DFT results

Calculations on a single gas-phase pair of neutral Ru and Te atoms (lowest state found, impact parameter b = 0, vs. E$_{cm}$) with scalar-relativistic CCSD(T) (remark: not checked against measurements) yield an apsis of the collision at 1 eV of 1.925 angstrom, an apsis of the collision at 3 eV of 1.848 angstrom, an apsis of the collision at 10 eV of 1.690 angstrom, an apsis of the collision at 30 eV of 1.488 angstrom and an apsis of the collision at 100 eV of 1.226 angstrom. Calculations on an isolated pair of neutral Cl and As atoms (lowest electronic state found, head-on collision, by centre-of-mass energy) with scalar-relativistic CCSD(T) (remark: not checked against measurements) yield an apsis of the collision at 1 eV of 1.677 angstrom, an apsis of the collision at 3 eV of 1.608 angstrom, an apsis of the collision at 10 eV of 1.460 angstrom, an apsis of the collision at 30 eV of 1.262 angstrom, an apsis of the collision at 100 eV of 0.993 angstrom and an apsis of the collision at 300 eV of 0.735 angstrom. With scalar-relativistic Hartree-Fock, we obtain for a single gas-phase pair of neutral S and Fe atoms (lowest state found, impact parameter b = 0, vs. E$_{cm}$) (remark: not checked against measurements) an apsis of the collision at 1 eV of 1.759 angstrom, an apsis of the collision at 3 eV of 1.635 angstrom, an apsis of the collision at 10 eV of 1.426 angstrom, an apsis of the collision at 30 eV of 1.178 angstrom, an apsis of the collision at 100 eV of 0.900 angstrom and an apsis of the collision at 300 eV of 0.690 angstrom. Calculations on a single gas-phase pair of neutral Ru and Pb atoms (lowest state found, impact parameter b = 0, vs. E$_{cm}$) with scalar-relativistic r2SCAN (remark: not checked against measurements; lacks spin-orbit coupling, which matters here) yield an apsis of the collision at 1 eV of 2.003 angstrom, an apsis of the collision at 3 eV of 1.921 angstrom, an apsis of the collision at 10 eV of 1.756 angstrom, an apsis of the collision at 30 eV of 1.537 angstrom, an apsis of the collision at 100 eV of 1.259 angstrom and an apsis of the collision at 300 eV of 1.001 angstrom. Calculations on a single gas-phase pair of neutral Rb and Mo atoms (lowest state found, impact parameter b = 0, vs. E$_{cm}$) with scalar-relativistic r2SCAN (remark: not checked against measurements) yield an apsis of the collision at 1 eV of 2.417 angstrom, an apsis of the collision at 3 eV of 2.105 angstrom, an apsis of the collision at 10 eV of 1.758 angstrom, an apsis of the collision at 30 eV of 1.466 angstrom, an apsis of the collision at 100 eV of 1.164 angstrom and an apsis of the collision at 300 eV of 0.907 angstrom. With scalar-relativistic r2SCAN, we obtain for a single gas-phase pair of neutral Mn and Ba atoms (lowest state found, impact parameter b = 0, vs. E$_{cm}$) (remark: not checked against measurements) an apsis of the collision at 1 eV of 2.023 angstrom, an apsis of the collision at 3 eV of 1.840 angstrom, an apsis of the collision at 10 eV of 1.599 angstrom, an apsis of the collision at 30 eV of 1.359 angstrom, an apsis of the collision at 100 eV of 1.089 angstrom and an apsis of the collision at 300 eV of 0.860 angstrom. With scalar-relativistic MP2, we obtain for a single gas-phase pair of neutral Pd and Xe atoms (lowest state found, impact parameter b = 0, vs. E$_{cm}$) (remark: not checked against measurements) an apsis of the collision at 1 eV of 2.060 angstrom, an apsis of the collision at 3 eV of 1.930 angstrom, an apsis of the collision at 10 eV of 1.724 angstrom, an apsis of the collision at 30 eV of 1.494 angstrom, an apsis of the collision at 100 eV of 1.227 angstrom and an apsis of the collision at 3000 eV of 0.523 angstrom. With scalar-relativistic MP2, we obtain for a single gas-phase pair of neutral Cr and Ba atoms (lowest state found, impact parameter b = 0, vs. E$_{cm}$) (remark: not checked against measurements) an apsis of the collision at 1 eV of 2.447 angstrom, an apsis of the collision at 3 eV of 2.036 angstrom, an apsis of the collision at 30 eV of 1.383 angstrom, an apsis of the collision at 100 eV of 1.105 angstrom, an apsis of the collision at 300 eV of 0.864 angstrom and an apsis of the collision at 1000 eV of 0.617 angstrom. With scalar-relativistic Hartree-Fock, we obtain for a single gas-phase pair of neutral Mg and Ca atoms (lowest state found, impact parameter b = 0, vs. E$_{cm}$) (remark: not checked against measurements) an apsis of the collision at 1000 eV of 0.4188 angstrom and an apsis of the collision at 3000 eV of 0.2558 angstrom. With scalar-relativistic Hartree-Fock, we obtain for a single gas-phase pair of neutral Mg and Br atoms (lowest state found, impact parameter b = 0, vs. E$_{cm}$) (remark: not checked against measurements; the basis may hold a barely bound electron too tightly) an apsis of the collision at 300 eV of 0.699 angstrom. With scalar-relativistic r2SCAN, we obtain for an isolated pair of neutral Al and Cu atoms (lowest electronic state found, head-on collision, by centre-of-mass energy) (remark: not checked against measurements) an apsis of the collision at 1000 eV of 0.4515 angstrom and an apsis of the collision at 3000 eV of 0.2994 angstrom. With scalar-relativistic Hartree-Fock, we obtain for a single gas-phase pair of neutral C and K atoms (lowest state found, impact parameter b = 0, vs. E$_{cm}$) (remark: not checked against measurements) an apsis of the collision at 1 eV of 1.882 angstrom, an apsis of the collision at 3 eV of 1.711 angstrom, an apsis of the collision at 10 eV of 1.301 angstrom, an apsis of the collision at 30 eV of 0.996 angstrom, an apsis of the collision at 100 eV of 0.747 angstrom and an apsis of the collision at 300 eV of 0.522 angstrom.